We ran scalar-relativistic r²SCAN on an isolated pair of neutral C and Zr atoms (lowest electronic state found, spin-unrestricted) and found that its net unpaired electron count at an internuclear distance of 1.2 Å is 0.00, its net unpaired electron count at an internuclear distance of 1.3 Å is 0.00 and its net unpaired electron count at an internuclear distance of 1.4 Å is 0.00.

When B on As's site in monoclinic As2Se3 [P21/c] (on the 4e site with 3 Se neighbours at a mean 2.42 Å, in the growth that favours it most, with chemical potentials relative to the elements of -0.44 eV for B and -0.29 eV for As) is calculated with r²SCAN+rVV10 with HSE06 band edges (remark: not checked against measurements), the formation energy (charge 0, Fermi level at VBM) is 0.80 eV and the formation energy for E_F in the middle of the band gap is 0.80 eV.

We ran LAK on r²SCAN geometries on an O atom (bonded to 3 In and 1 Zn; 3.73 Å from the defect) at an O vacancy holding one H (charge -1; as H on metal; the missing O was bonded to 2 In and 1 Ga; nearest metals In at 1.9 Å, Ga at 2.1 Å, In at 2.3 Å, Zn at 2.7 Å and Zn at 3.2 Å) in amorphous oxide with a metal composition of In:Ga:Zn = 2:1:1 (remark: such values missed their lab check; a learned potential made the glass; it may ionize in a larger cell; metals trap two of the electrons, and in HSE06 such forms are almost never as stable as charge +1) and found that its C_Q(¹⁷O) is -2.12 MHz.

When Pd₅Sr [P6/mmm] is calculated with PBEsol (remark: not checked against measurements), the product of bulk resistivity and electron mean free path for current along a, with constant mean free path is 12.3 ×10⁻¹⁶ Ω m², the resistivity–mean free path product for transport along c, constant-λ approximation is 7.01 ×10⁻¹⁶ Ω m² and the orientation-averaged ρ₀λ figure of merit in the constant-mean-free-path approximation is 9.81 ×10⁻¹⁶ Ω m².

We ran ωB97M-V//ωB97X-D3(BJ) on the gas-phase dissociative ionization e⁻ + c-C3F6 → C3F5⁺ (SMILES F[C]1C(F)(F)C1(F)F) (rearranged) + F + 2 e⁻ (parent molecule: hexafluorocyclopropane) and found that its thermochemical threshold at 0 K is 11.53 eV.

We ran HSE06 on wurtzite ZnO with Se on 8.33% of the anion sites (stress-free, Zn48O44Se4 cell, single domain) (remark: not checked against measurements) and found that its elastic stiffness constant C11 is 192 GPa, its elastic stiffness constant C12 is 107 GPa, its elastic stiffness constant C13 is 95 GPa, its elastic stiffness constant C33 is 211 GPa and its elastic stiffness constant C44 is 40 GPa.

When a surface O atom (bonded to Si, and to Hf of the adsorbate; level with the adsorbate-free surface's top heavy atom) beside the adsorbed product of the step O-H* + HfCl4 → O-HfCl3* + HCl on amorphous SiO2 with 4.1 OH per nm² (coverage 0.69 per nm²) is calculated with r²SCAN ΔSCF on r²SCAN+rVV10 geometries (remark: its lab check passed, but had no case like this; one small patch, and a learned potential made the glass; the surface is metastable, as it has a lower form; the product may have lower forms), the O 1s BE (vs. E_vac of the adsorbate-free surface, one-point calibration to experiment) is 537.10 eV, the O 1s CLS relative to the substrate component is -1.11 eV, the initial-state O 1s chemical shift referenced to the substrate signal is -0.63 eV and the relaxation contribution to the O 1s chemical shift with respect to the substrate peak is -0.48 eV.

We ran r²SCAN+rVV10 on the etch reaction 1/2 In2O3(s) + 3 HCl(g) + 2 NH3(g) → InCl3(NH3)2(g) + 1.5 H2O(g) of In₂O₃(s) [Ia-3] and found that its total reaction energy per atom removed is -2.41 eV.

When a Ge dopant on an Al site (Ge_Al) in α-Al₂O₃ (q = -1, n_def = 1 × 10²⁰ cm⁻³, no scattering by free carriers) is calculated with HSE06 (partly with r²SCAN force constants) + T-matrix and Boltzmann transport (remark: the same calculation in r2SCAN missed its lab check on dopants that give free carriers), the average phonon-defect scattering rate at 2 THz due to the mass difference only is 0.25 ns⁻¹, the average phonon-defect scattering rate at 3 THz due to the mass difference only is 1.7 ns⁻¹, the average phonon-defect scattering rate at 4 THz due to the mass difference only is 8.5 ns⁻¹, the average phonon-defect scattering rate at 6 THz due to the mass difference only is 140 ns⁻¹, the average phonon-defect scattering rate at 8 THz due to the mass difference only is 84 ns⁻¹ and the average phonon-defect scattering rate at 12 THz due to the mass difference only is 38 ns⁻¹.

When the Σ39 (752)[-111] symmetric tilt grain boundary in fcc Al is calculated with r²SCAN, the r_void,max (void center to nearest nucleus) is 2.25 angstrom.

When the reaction N-[C3H7Cl2Si]* + MoO2Cl2 → N-MoOCl2(O[C3H7Cl2Si])* at a full inhibitor layer of trichloro(propyl)silane (bound by Si(nPr)Cl3 + H* → SiC3H7Cl2* + HCl; 2.6 per nm²) on amorphous Si₃N₄ surface with 4.3 NH₂ nm⁻² and 4.3 NH nm⁻² (1.16 nm² supercell) is calculated with rev-vdW-DF2//r²SCAN+rVV10 (remark: not checked against measurements; its edge-sharing tetrahedra may be unusually reactive; one patch of a glass that a learned potential made; the slab has a lower form), the final-state energy with products adsorbed, relative to reactants at infinite separation is -0.06 eV.

We ran r²SCAN on an O atom (neighbours Ga at 1.87 Å (which has 4 O), Ga at 1.92 Å (5 O), Ga at 2.00 Å (6 O); 2.67 Å from the defect) at an O vacancy (charge +1; the missing O was bonded to 3 Ga; nearest metals Ga at 1.7 Å, Ga at 1.8 Å, Ga at 2.1 Å, Ga at 3.1 Å and Ga at 3.1 Å) in am-Ga₂O₃ (remark: a learned potential made the glass; this form is never the stable one in HSE06) and found that its atomic s spin population ρ_s in the PAW sphere is 0.007 electrons and its on-site p spin magnetisation within the PAW radius is 0.046 electrons.

When Dy-substituted AlN in the zinc blende structure, with a Dy cation site fraction of 4.17% (fully relaxed, single Al₄₆Dy₂N₄₈ SQS) is calculated with r²SCAN (remark: not checked against measurements), the E − E_wz is 55.1 meV per formula unit.

We ran rev-vdW-DF2 on an ordered monolayer of the thiol C12H26S (R-SH → RS* + ½ H2, R = dodecyl) on bare Pt(111) (3.75 molecules per nm², 1 per cell) and found that its N_gauche in the tails is 0 per cell, its average number of bonds to the surface is 3 per molecule and its mean S_ads–Pt_surf bond length is 2.51 angstrom.

When slip by 1/3[-12-10] on (10-11) in Cd [P63/mmc] is calculated with PBEsol on r²SCAN geometries (remark: not checked against measurements), the γ_usf with in-plane atomic positions held fixed and relaxation along the plane normal is 332 mJ/m².

We ran r²SCAN+rVV10 on the reaction Si-O + NH3 → Si-NH2 + H-O of one molecule with one Si-O bond in phosphosilicate glass (PSG) with P:Si = 1:8 (Si₃₂P₄O₇₄ model) (at a typical Si–O–Si linkage of 131°, breaking bond 1.62 Å, target Si bonded to 4 O, leaving O to 2 Si) (remark: the glass is a bond-switching model) and found that its zero-point shift in the energy of the molecular precursor state at the bond (free gas and empty glass as reference) is 0.09 eV, its zero-point energy (ZPE) contribution to the transition state energy, referenced to the isolated molecule and the empty glass is 0.09 eV and its zero-point contribution to the energy of reaction (referenced to the isolated molecule and pristine glass) is 0.11 eV.